DFT results

crystal; case; theory; remark; result
H atom transfer from adsorbed CH3NH2 to the Al-terminated Al3Ti(110) surface, leaving CH2NH2*; -; rev-vdW-DF2; not checked against measurements; surface reaction energy ΔE, each adsorbate in its own cell 0.38 eV
amorphous SiO2 with 4.1 OH per nm²; "reaction O-H* + HfCl4 → O-HfCl3* + HCl at a full inhibitor layer of trimethoxy(propyl)silane (bound by Si(nPr)(OMe)3 + H* → SiC5H13O2* + CH4O; 2.8 per nm²), less one molecule per cell,, 1.45 nm² cell"; rev-vdW-DF2//r²SCAN+rVV10; "not checked against measurements; one patch of a glass that a learned potential made; the separated products may be too high; the slab has a lower form"; overall reaction energy, separated reactants to separated products -0.67 eV
surface reaction Al(N(CH3)2)3(ads) + RhCl(PF3)2(ads) → Al(N(CH3)2)3Cl(ads) + Rh(PF3)2(ads) on Al/Rh-terminated RhAl(110); -; optB88-vdW//rev-vdW-DF2; this method puts whole depositions too far uphill; surface reaction energy ΔE, each adsorbate in its own cell -0.65 eV
elementary step SiH2Cl2* + * → SiHCl2* + H* on Rh(211); -; optB88-vdW//rev-vdW-DF2; not checked against measurements; surface reaction energy ΔE, each adsorbate in its own cell -1.58 eV
the reaction Cu(iPr-amd)* + O* → Cu(CH3CH(CH3)NC(CH3)NC(CH3)CH3)* + OH* on Cu(111); iPr-amd: N,N'-diisopropylacetamidinate; optB88-vdW//rev-vdW-DF2; this method puts whole depositions too far uphill; surface reaction energy ΔE, each adsorbate in its own cell -0.59 eV
amorphous TiO2 with 4.1 OH per nm²; "reaction O-H* + MoO2Cl2 → O-MoO2Cl* + HCl at a full inhibitor layer of 3-hexyne (bound by hexyne + H* → C6H11*; 2.7 per nm²), 1.46 nm² cell"; optB88-vdW//r²SCAN+rVV10; "not checked against measurements; one patch of a glass that a learned potential made; the separated products may be too high"; overall reaction energy, separated reactants to separated products -0.06 eV
the reaction SiCl3F* → SiCl3* + F* on Si-terminated IrSi(011) (axes b < a < c); -; optB88-vdW//rev-vdW-DF2; not checked against measurements; surface reaction energy ΔE, each adsorbate in its own cell -1.36 eV
reaction TiBr* + H* → Ti* + HBr* on Si-terminated C54-TiSi2(111); -; RPBE//rev-vdW-DF2; this method puts whole depositions too far uphill; surface reaction energy ΔE, each adsorbate in its own cell 2.12 eV
elementary step IrO3* + * → IrO2* + O* on Ir(111); -; optB88-vdW//rev-vdW-DF2; this method puts whole depositions too far uphill; surface reaction energy ΔE, each adsorbate in its own cell -0.85 eV
Si0.5Ge0.5(100)-(2×1) with its dimer atoms each bearing one F; "etch step F(g) → F (on the site's own Ge), with none of the surface's bonds parted (the first reaction of F• near the Ge-Ge back bond of (*Ge)2GeF2; once the site has reacted with 1 F2), surface unit cell of 1.22 nm²"; RPBE//r²SCAN+rVV10; "not checked against measurements; its electronic state is in doubt; one random arrangement of the alloy"; reaction energy referenced to the separated reactants -3.00 eV
SiH4_ad + Cl_ad → SiH3_ad + HCl_ad on TiSi(210) (Si-terminated, b < c < a); -; RPBE//rev-vdW-DF2; not checked against measurements; surface reaction energy ΔE, each adsorbate in its own cell 1.15 eV
a-InGaZnO4 with an OH site density of 6.9 sites/nm²; "reaction [C4H9S]* + HfCl4 → Cl* + [C4H9S]HfCl3 at a full inhibitor layer of butanethiol (bound by BuSH + OH* → C4H9S* + H2O; 5.2 per nm²), less one molecule per cell,, 1.16 nm² surface unit cell"; optB88-vdW//r²SCAN+rVV10; "not checked against measurements; in the adsorbed product the ligand only bridges to the surface; one patch of a glass that a learned potential made; the slab has a lower form"; final-state energy with products adsorbed, relative to reactants at infinite separation -0.80 eV
the reaction AlCl* + H* → Al* + HCl* on Al-terminated γ-TiAl(110); -; r²SCAN+rVV10//rev-vdW-DF2; "this method puts whole depositions too far uphill; the slab's lower magnetic state isn't used"; surface reaction energy ΔE, each adsorbate in its own cell 2.75 eV
the reaction WCl5* + Zn* → WCl4* + ZnCl* on W(110); -; r²SCAN+rVV10//rev-vdW-DF2; this method puts whole depositions too far uphill; surface reaction energy ΔE, each adsorbate in its own cell -0.37 eV
Mo(NH3)I* → Mo(NH2)I* + H* on the Mo/N-terminated β-Mo2N(001) surface; -; rev-vdW-DF2; "this method puts whole depositions too far uphill; the program warned about an electronic state"; surface reaction energy ΔE, each adsorbate in its own cell -0.93 eV
clean (110) surface of Al0.5Ga0.5As; "reaction Ga(CH3)3(g) → Ga(CH3)2* + CH3* (dissociative adsorption; Ga(CH3)2 goes to the As atom and CH3 to the Ga atom) at two bonded surface atoms (bare Ga and bare As), surface cell area 1.36 nm²"; ωB97M-V//r²SCAN+rVV10; "not checked against measurements; one random arrangement of the alloy"; energy of reaction, from isolated reactants to product -1.48 eV
amorphous HfO2 with 6.7 OH per nm²; "reaction O-[C3H9Si]* + HfCp2Cl2 → O-Hf(C5H5)2Cl* + [C3H9Si]Cl (HfCp2Cl2 = dichlorobis(cyclopentadienyl)hafnium) at a full inhibitor layer of (dimethylamino)trimethylsilane (bound by SiMe3(NMe2) + H* → SiC3H9* + C2H7N; 2.5 per nm²), 1.19 nm² cell"; optB88-vdW//r²SCAN+rVV10; "not checked against measurements; one patch of a glass that a learned potential made"; overall reaction energy, separated reactants to separated products 0.05 eV
the reaction CH3OH* → CH3O* + H* on Si-terminated Mo5Si3(110); -; rev-vdW-DF2; not checked against measurements; surface reaction energy ΔE, each adsorbate in its own cell -1.18 eV
C2H5* + O* → CH3CH* + OH* step on the (10-15) surface of Ru; -; r²SCAN+rVV10//rev-vdW-DF2; not checked against measurements; surface reaction energy ΔE, each adsorbate in its own cell 0.20 eV
reaction TaNBr* + H* → TaN* + HBr* on N-terminated ε-TaN(10-11); -; r²SCAN+rVV10//rev-vdW-DF2; this method puts whole depositions too far uphill; surface reaction energy ΔE, each adsorbate in its own cell 3.02 eV
the reaction HCl* + O* → OH* + Cl* on Mo(110); -; rev-vdW-DF2; not checked against measurements; surface reaction energy ΔE, each adsorbate in its own cell -1.37 eV
(110) surface of RuAl with 4.0 terrace Br per nm²; etch step *AlBr + *Br → AlBr2(g) (the Al is an adatom, and takes Br from the terrace), surface unit cell of 1.00 nm²; rev-vdW-DF2//r²SCAN+rVV10; "not checked against measurements; its electronic state is in doubt; other bonds change too; r2SCAN+rVV10's magnetism here may be an artefact; the open-shell product is less sure"; "ΔE_r for forming the separated products 3.94 eV; E_des of the gaseous product 3.93 eV; energy to desorb the gaseous product from its lowest-energy adsorbed form found 3.61 eV"
Cu2O(100) with a bridging OH density of 5.6 nm⁻², as a model of the native oxide on Cu; "reaction C5H7O2* + H* → Hacac at a full inhibitor layer of acetylacetone (enol) (bound by Hacac + OH* → C5H7O2* + H2O; 2.8 per nm²), 1.43 nm² surface unit cell"; HSE06-D3(BJ)//r²SCAN+rVV10; "r2SCAN+rVV10 missed its lab check on layers' densities and losses; its electronic state is in doubt"; "energy change of reaction, with the gaseous product released from the surface 3.79 eV; by-product desorption energy 1.57 eV"
Al(111) with its terrace covered by 0.9 Br per nm²; etch step *AlBr2 + *Br → AlBr3(g) (the Al is an adatom, and takes Br from the terrace), surface unit cell of 1.10 nm²; r²SCAN+rVV10; not checked against measurements; "ΔE_r for forming the separated products 1.03 eV; ΔE_rxn before desorption of the products -0.34 eV; E_des of the gaseous product 1.36 eV"